Calculated properties

an optimally tuned hybrid (PBE-based, with a spin-orbit correction) predicts that CdBeSe₂ (cadmium beryllium selenide) in Pna2₁, No. 33 has a theoretical band gap indirectness (E_dir − Eg) from the optimally tuned hybrid of 0.00 eV.
an optimally tuned hybrid (PBE-based, with a spin-orbit correction) predicts that ZnSb₂O₆ in P4₂/mnm, No. 136 has a theoretical band gap indirectness (E_dir − Eg) from the optimally tuned hybrid of 0.00 eV.
an optimally tuned hybrid (PBE-based, with a spin-orbit correction) predicts that Ba(BF4)F in Pmn21 has a theoretical band gap indirectness (E_dir − Eg) from the optimally tuned hybrid of 0.00 eV.
an optimally tuned hybrid (PBE-based, with a spin-orbit correction) gives Cd₂Sb₂O₇ in Fd-3m, No. 227 a theoretical band gap indirectness (E_dir − Eg) from the optimally tuned hybrid of 0.11 eV.
an optimally tuned hybrid (PBE-based, with a spin-orbit correction) predicts that HgAs2O6 in P-31m has a theoretical band gap indirectness (E_dir − Eg) from the optimally tuned hybrid of 0.83 eV.
an optimally tuned hybrid (PBE-based, with a spin-orbit correction) predicts that Zn3BeSe4 in P-43m has a theoretical band gap indirectness (E_dir − Eg) from the optimally tuned hybrid of 0.00 eV.
an optimally tuned hybrid (PBE-based) gives olivine-type Mg₂SiS₄ a theoretical band gap indirectness (E_dir − Eg) from the optimally tuned hybrid of 0.00 eV, a tuned fraction of short-range exact exchange of 35.4 % and a spread Ω of the Wannier function used in the optimal tuning of 1.92 Å².
an optimally tuned hybrid (PBE-based, with a spin-orbit correction) gives ordered In₀.₇₅Ga₀.₂₅P in I-42m, No. 121 a theoretical band gap indirectness (E_dir − Eg) from the optimally tuned hybrid of 0.00 eV.
an optimally tuned hybrid (PBE-based, with a spin-orbit correction) predicts that chalcopyrite AlCuS₂ in I-42d, No. 122 has a theoretical band gap indirectness (E_dir − Eg) from the optimally tuned hybrid of 0.00 eV.
an optimally tuned hybrid (PBE-based, with a spin-orbit correction) predicts that Bi₃SbO₇ in P-1, No. 2 has a theoretical band gap indirectness (E_dir − Eg) from the optimally tuned hybrid of 0.09 eV.
an optimally tuned hybrid (PBE-based, with a spin-orbit correction) predicts that GaAgTeSe in I2₁2₁2₁, No. 24 has a theoretical band gap indirectness (E_dir − Eg) from the optimally tuned hybrid of 0.00 eV.
an optimally tuned hybrid (PBE-based) predicts that alpha-AlLi₃H₆ has a theoretical band gap indirectness (E_dir − Eg) from the optimally tuned hybrid of 0.25 eV, a tuned fraction of short-range exact exchange of 44.2 % and a spread Ω of the Wannier function used in the optimal tuning of 2.65 Å².
an optimally tuned hybrid (PBE-based, with a spin-orbit correction) predicts that MgInF₅ (magnesium indium fluoride) in C2/c, No. 15 has a theoretical band gap indirectness (E_dir − Eg) from the optimally tuned hybrid of 0.00 eV.
an optimally tuned hybrid (PBE-based, with a spin-orbit correction) predicts that AlCuTeSe in Cc, No. 9 has a theoretical band gap indirectness (E_dir − Eg) from the optimally tuned hybrid of 0.00 eV.
an optimally tuned hybrid (PBE-based) gives RbEr₂CuS₄ (rubidium erbium copper sulfide) in Cmcm, No. 63 (remark: 4f levels left out) a theoretical band gap indirectness (E_dir − Eg) from the optimally tuned hybrid of 0.17 eV, a tuned fraction of short-range exact exchange of 34.1 % and a spread Ω of the Wannier function used in the optimal tuning of 2.26 Å².
an optimally tuned hybrid (PBE-based, with a spin-orbit correction) gives SrSiF6 in R-3m a theoretical band gap indirectness (E_dir − Eg) from the optimally tuned hybrid of 0.00 eV.
an optimally tuned hybrid (PBE-based, with a spin-orbit correction) predicts that Mg₂ZnAs₂ (magnesium zinc arsenide) in P3m1, No. 156 has a theoretical band gap indirectness (E_dir − Eg) from the optimally tuned hybrid of 0.29 eV.
an optimally tuned hybrid (PBE-based, with a spin-orbit correction) predicts that AlZnON in Pmc2₁, No. 26 has a theoretical band gap indirectness (E_dir − Eg) from the optimally tuned hybrid of 0.43 eV.
an optimally tuned hybrid (PBE-based, with a spin-orbit correction) gives ordered In₀.₇₅Al₀.₂₅P in P-43m, No. 215 a theoretical band gap indirectness (E_dir − Eg) from the optimally tuned hybrid of 0.00 eV.
an optimally tuned hybrid (PBE-based, with a spin-orbit correction) predicts that OsAsP in P2/m has a theoretical band gap indirectness (E_dir − Eg) from the optimally tuned hybrid of 0.23 eV.
an optimally tuned hybrid (PBE-based, with a spin-orbit correction) gives TaBO₄ in I4₁/amd, No. 141 a theoretical band gap indirectness (E_dir − Eg) from the optimally tuned hybrid of 0.05 eV.
an optimally tuned hybrid (PBE-based, with a spin-orbit correction) gives Te₂O₅ in P2₁, No. 4 a theoretical band gap indirectness (E_dir − Eg) from the optimally tuned hybrid of 0.21 eV.
an optimally tuned hybrid (PBE-based, with a spin-orbit correction) predicts that SrGaBO₃F₂ in P-62c, No. 190 has a theoretical band gap indirectness (E_dir − Eg) from the optimally tuned hybrid of 0.23 eV.
an optimally tuned hybrid (PBE-based, with a spin-orbit correction) gives Sr₃B₂O₆ in R-3c, No. 167 a theoretical band gap indirectness (E_dir − Eg) from the optimally tuned hybrid of 0.03 eV.